Calculated properties

crystal; space group; system; theory; remark; result
MgHgBe2Te4; P3m1; -; PET-MAD-S 1.6 (machine-learned potential); -; "elastic stiffness coefficient c44 16.34 GPa; polycrystalline Poisson's ratio ν (Hill average) 0.299; polycrystalline longitudinal elastic wave velocity vl 3.594 km s⁻¹; transverse acoustic velocity vT in polycrystalline form 1.925 km s⁻¹; Debye temperature from elastic constants 209.8 K"
TiSTe; P3̄m1; -; rVV10; -; average volume per atom 23.3 Å^3/atom
CaZrB₄; P6/mmm; -; revTPSS; -; density of electronic states g(E) within roughly 0.2 eV on either side of the Fermi level 0.278 states/eV per atom
YTiB₄; Immm; -; HSE06 hybrid DFT; -; calculated E_gap 0.00 eV
V₂Co₃; I4/mmm; at 16 GPa; SevenNet-l3i5 (machine-learned potential); -; softest optical mode frequency at q = 0 (negative if unstable) 123.3 cm⁻¹
zinc-blende ZnS; -; +2% uniaxial strain along [001], other dimensions held; PBEsol+U+D3(BJ)-ATM; -; "strain-induced change in total energy 2.582 meV atom⁻¹; uniaxial stress σ (positive in tension) 2.154 GPa"
La₂AgAu; R3m; -; WC; -; average volume per atom 29.4 Å^3/atom
CdTlF₆; R3̄; -; HSE06 hybrid DFT; -; calculated E_gap 0.00 eV
V₆RhSi; Pm3̄; -; PET-OMAD-S (machine-learned potential); -; "Voigt–Reuss–Hill shear modulus 94.16 GPa; Young's modulus (Voigt–Reuss–Hill average) 244.4 GPa; elastic stiffness coefficient c11 350.3 GPa; elastic stiffness coefficient c12 127.1 GPa; elastic stiffness coefficient c44 84.04 GPa; polycrystalline Poisson's ratio ν (Hill average) 0.298"
ordered InAs₀.₅Sb₀.₅; Pmm2; -; r2SCAN meta-GGA; -; average volume per atom 31.8 Å^3/atom
Hf3Si4C7; R3m; -; RS-DDH+SOC; -; calculated direct band gap 1.471 eV
BaCuSnSb; Cmcm; -; DFT-LDA; -; density of electronic states g(E) within roughly 0.2 eV on either side of the Fermi level 0.393 states/eV per atom
CaAuZn₂Sn; I4mm; -; vdW-DF3-opt1; doubtful: it includes the strain energy of another functional's geometry; formation energy -0.43 eV atom⁻¹
RbCuO₂; Cmcm; -; DD-RSH-CAM; -; calculated E_gap 5.65 eV
Hf₂TaTi₃N₆; R32; -; r²SCAN-L; doubtful: it includes the strain energy of another functional's geometry; formation energy -1.68 eV atom⁻¹
Sc₃WRu₄; P4/mmm; -; DFT (PBEsol); -; average volume per atom 15.5 Å^3/atom
Ti₂Sn; Cmmm; -; r2SCAN meta-GGA; -; "ρ 6.481 g/cm^3; mean nearest-neighbour (NN) spacing 2.852 Å; lattice parameter a 4.237 Å; unit-cell parameter b 13.47 Å; c 3.851 Å; average nearest-neighbor distance at the 12-coordinate Ti site 2.965 Å"
MgYCuP₂; P3m1; -; DFT (PBEsol); without LO-TO splitting; highest Γ-point phonon frequency 377 cm⁻¹
KRhTe2; P-3m1; -; LAK; doubtful: it includes the strain energy of another functional's geometry; formation energy -0.72 eV atom⁻¹
SrPb3S4; Pm-3m; -; MVS; -; conduction-band effective mass 0.16 mₑ
AlBAsSb; R3m; -; rev-vdW-DF2; doubtful: the cell's symmetry or starting geometry may have kept it from a lower structure; "density of electronic states g(E) within roughly 0.2 eV on either side of the Fermi level 0.174 states/eV per atom; Fermi-surface average of vF 3.893 10⁵ m/s"
FrCsAgAlCl₆; F4̄3m; -; r2SCAN meta-GGA; -; conduction-band effective mass 0.34 mₑ
boron bromide (BBr₃); P6₃/m; at 1 GPa; HSE06+D3; -; volume change -15.03 %
Sc₃AsS₂Se₄; Cm; +0.75% uniaxial strain along [010]; HSE06+D3(BJ); -; "calculated direct band gap 1.569 eV; strain-induced change in total energy 0.422 meV atom⁻¹; uniaxial stress σ (positive in tension) 0.831 GPa"